DFT (r2SCAN) gives copper impurity at the CSL Σ5 (210)[001] symmetric tilt boundary in fcc rhodium (Rh-site substitution, d = 1.1 Å from the GB plane, GB area per solute 0.81 nm²) (remark: this method missed its lab check) an energy change on moving the solute from a substitutional site in bulk Rh to the segregation site of -0.21 eV.